GaMg2Y3 [P-3m1]
functional: r2SCAN
elastic constant C33: 120.7 GPa
elastic constant C44: 29.32 GPa
Poisson's ratio (Hill average): 0.233
longitudinal speed of sound in a polycrystal: 4.843 km/s
transverse speed of sound in a polycrystal: 2.859 km/s
elastic Debye temperature: 320.1 K

OsPdSc2 [P4/mmm]
functional: HSE06
elastic constant C33: 220.3 GPa
elastic constant C44: 60.49 GPa
Poisson's ratio (Hill average): 0.286
longitudinal speed of sound in a polycrystal: 5.013 km/s
transverse speed of sound in a polycrystal: 2.745 km/s
elastic Debye temperature: 353.6 K

Al3MnSi2Zr3 [P-62m]
functional: r2SCAN
elastic constant C33: 247.6 GPa
elastic constant C44: 122.4 GPa
Poisson's ratio (Hill average): 0.226
longitudinal speed of sound in a polycrystal: 7.067 km/s
transverse speed of sound in a polycrystal: 4.208 km/s
elastic Debye temperature: 543.3 K

Mg2Pb2SSe3 [P4mm]
functional: PBEsol
elastic constant C33: 123.0 GPa
elastic constant C44: 13.71 GPa
Poisson's ratio (Hill average): 0.291
longitudinal speed of sound in a polycrystal: 3.793 km/s
transverse speed of sound in a polycrystal: 2.059 km/s
elastic Debye temperature: 236.8 K

CaCo2Si2 [I4/mmm]
functional: r2SCAN
elastic constant C33: 170.7 GPa
elastic constant C44: 95.49 GPa
Poisson's ratio (Hill average): 0.197
longitudinal speed of sound in a polycrystal: 7.072 km/s
transverse speed of sound in a polycrystal: 4.343 km/s
elastic Debye temperature: 581.6 K

ZrGe2 [P6222]
functional: PBEsol
elastic constant C33: 327.9 GPa
elastic constant C44: 70.62 GPa
Poisson's ratio (Hill average): 0.204
longitudinal speed of sound in a polycrystal: 5.768 km/s
transverse speed of sound in a polycrystal: 3.515 km/s
elastic Debye temperature: 443.9 K

F6ScTl [R-3]
functional: HSE06
elastic constant C33: 45.19 GPa
elastic constant C44: 21.04 GPa
Poisson's ratio (Hill average): -0.007
longitudinal speed of sound in a polycrystal: 2.777 km/s
transverse speed of sound in a polycrystal: 1.971 km/s
elastic Debye temperature: 245.3 K

BiNaRb2 [P6_3/mmc], on the lattice of K2NaBi
functional: HSE06
elastic constant C33: 35.86 GPa
elastic constant C44: 7.53 GPa
Poisson's ratio (Hill average): 0.278
longitudinal speed of sound in a polycrystal: 2.709 km/s
transverse speed of sound in a polycrystal: 1.504 km/s
elastic Debye temperature: 146.0 K

CSe2 [P42/mnm]
functional: rVV10
elastic constant C33: 10.89 GPa
elastic constant C44: 3.19 GPa
Poisson's ratio (Hill average): 0.380

PbSr5Te6 [P-31m]
functional: PBEsol
elastic constant C33: 71.22 GPa
elastic constant C44: 27.41 GPa
Poisson's ratio (Hill average): 0.269
longitudinal speed of sound in a polycrystal: 3.420 km/s
transverse speed of sound in a polycrystal: 1.922 km/s
elastic Debye temperature: 192.3 K

Ti2Ru2CoCuAl2 [P-4m2]
functional: r2SCAN
elastic constant C33: 292.3 GPa
elastic constant C44: 121.1 GPa
Poisson's ratio (Hill average): 0.288
longitudinal speed of sound in a polycrystal: 6.689 km/s
transverse speed of sound in a polycrystal: 3.650 km/s
elastic Debye temperature: 511.3 K

C2FeMgO6 [R-3]
functional: PBEsol
elastic constant C33: 145.8 GPa
elastic constant C44: 46.90 GPa
Poisson's ratio (Hill average): 0.314
longitudinal speed of sound in a polycrystal: 7.244 km/s
transverse speed of sound in a polycrystal: 3.774 km/s
elastic Debye temperature: 596.5 K